Computed values

Calculations on tetragonal intermetallic CoNiTa$_{4}$ (P4/nmm) (periodic 2/2 multilayer) with EAM (force field) yield an atomic volume of 16.8 A^3/atom.
Calculations on monoclinic ordered ZrTa$_{0.5}$Nb$_{0.5}$N$_{2}$ (P2$_{1}$/m) (periodic 2/2 multilayer) with AM05 yield an atomic volume of 11.1 A^3/atom.